Simulation summary

PBEsol on HSE06 geometries predicts that Fe on Si's site in α-quartz SiO2 (space group P3221) (charge 0, spin 2, about C2 symmetry, nucleus: Fe with 4 O at 1.74 to 1.76 Å, part of the defect and with the most spin) has a net spin on the atom (in its Voronoi cell) of 3.115 electrons.

PBEsol on HSE06 geometries gives the Ruᵢ defect in diamond cubic Si (charge -1, spin 1/2, about D2d symmetry, nucleus: Ru with 10 Si at 2.44 to 2.73 Å, part of the defect and with the most spin) a net spin on the atom (in its Voronoi cell) of 0.372 electrons.

r2SCAN on HSE06 geometries predicts that Al on Si's site next to a vacancy of C in 4H-SiC (space group P63mc) (4H polytype, charge 0, spin 1/2, on the hexagonal site of C and the quasi-cubic site of Si, about Cs symmetry, nucleus: Si with 3 C at 1.87 to 1.88 Å, with the most spin) has a net spin on the atom (in its Voronoi cell) of 0.394 electrons.

DD-PBE0 on HSE06 geometries predicts that the (V_Ge–V_Ge) defect complex in diamond-cubic Ge (at the measured lattice, charge -3, spin 1/2, about C1 symmetry, nucleus: Ge with 4 Ge at 2.45 to 2.52 Å, 2.52 Å from the atom with the most spin) (remark: probably depends on the cell's size; sensitive to the k-mesh) has a net spin on the atom (in its Voronoi cell) of 0.037 electrons.

DD-PBE0 on HSE06 geometries gives B on Si's site next to interstitial H in beta-Si3N4 (space group P63/m) (charge -1, spin 1/2, about C1 symmetry, nucleus: Si with 4 N at 1.73 to 1.74 Å, 2.79 Å from the atom with the most spin) (remark: this charge is never the stable one) a net spin on the atom (in its Voronoi cell) of -0.001 electrons.

r2SCAN on HSE06 geometries gives the Fᵢ defect in wurtzite GaN (charge 0, spin 1/2, about Cs symmetry, nucleus: Ga with 4 N at 1.93 to 1.95 Å, 4.1 Å from the atom with the most spin, mean of 2 alike) (remark: this charge is never the stable one) a net spin on the atom (in its Voronoi cell) of 0.003 electrons.

hybrid DFT (HSE06) predicts that the (C_O–N_O) defect complex in monoclinic HfO₂ (charge 0, spin 1/2, on the O site with 4 Hf at a mean 2.20 Å and the O site with 3 Hf at a mean 2.08 Å, about C1 symmetry, nucleus: Hf with 6 O at 2.02 to 2.36 Å and 1 C at 2.31 Å, 2.31 Å from the atom with the most spin) (remark: this charge is never the stable one) has a net spin on the atom (in its Voronoi cell) of 0.034 electrons and a net d spin on the atom (in its PAW sphere) of 0.026 electrons.

PBEsol on HSE06 geometries predicts that a vacancy of O next to a vacancy of Si in HfSiO4 (space group I41/amd) (charge -1, spin 1/2, about C1 symmetry, nucleus: Hf with 8 O at 1.99 to 2.41 Å, 2.13 Å from the atom with the most spin) (remark: this charge is never the stable one) has a net spin on the atom (in its Voronoi cell) of -0.006 electrons.

DD-PBE0 on HSE06 geometries predicts that the V_Si defect in zinc-blende SiGe (space group F-43m, #216) (an ordered alloy, charge -1, spin 3/2, about Td symmetry, nucleus: Si with 4 Ge at 2.40 to 2.41 Å, 6.17 Å from the atom with the most spin, mean of 12 alike) has a net spin on the atom (in its Voronoi cell) of 0.018 electrons.

hybrid DFT (HSE06) gives the Hᵢ defect in zinc-blende GaP (space group F-43m, #216) (charge 0, spin 1/2, about C3v symmetry, nucleus: P with 1 H at 1.50 Å and 4 Ga at 2.38 to 2.63 Å, 2.63 Å from the atom with the most spin) (remark: this charge is never the stable one) a net spin on the atom (in its Voronoi cell) of 0.083 electrons, a net s spin on the atom (in its PAW sphere) of 0.005 electrons, a net p spin on the atom (in its PAW sphere) of -0.028 electrons and a net d spin on the atom (in its PAW sphere) of 0.046 electrons.

PBEsol on HSE06 geometries gives the Wᵢ defect in α-Al₂O₃ (charge +1, spin 1/2, about Ci symmetry, nucleus: Al with 6 O at 1.83 to 2.01 Å, 2.86 Å from the atom with the most spin, mean of 2 alike) a net spin on the atom (in its Voronoi cell) of 0.006 electrons.

hybrid DFT (HSE06) predicts that the P_Ga defect in zinc-blende GaAs (space group F-43m, #216) (charge +1, spin 1/2, about C3v symmetry, nucleus: Ga with 4 As at 2.44 to 2.49 Å, 2.49 Å from the atom with the most spin, mean of 3 alike) has a net spin on the atom (in its Voronoi cell) of 0.004 electrons, a net s spin on the atom (in its PAW sphere) of -0.001 electrons, a net p spin on the atom (in its PAW sphere) of -0.001 electrons and a net d spin on the atom (in its PAW sphere) of 0.003 electrons.

hybrid DFT (HSE06) gives the (N_O–V_O) defect complex in sinoite (Si₂N₂O) (charge 0, spin 1/2, about Cs symmetry, nucleus: Si with 3 N at 1.75 to 1.77 Å, 3.02 Å from the atom with the most spin, mean of 2 alike) a net spin on the atom (in its Voronoi cell) of -0.002 electrons and a net p spin on the atom (in its PAW sphere) of -0.001 electrons.

DD-PBE0 on HSE06 geometries gives the (V_O–Hᵢ) defect complex in hexagonal La₂O₃ (space group P-3m1, #164) (charge -2, spin 3/2, on the O site with 4 La at a mean 2.39 Å, about C3v symmetry, nucleus: La with 1 H at 2.33 Å and 6 O at 2.37 to 2.90 Å, 3.78 Å from the atom with the most spin, mean of 3 alike) (remark: the ground state is unsure) a net spin on the atom (in its Voronoi cell) of 0.315 electrons.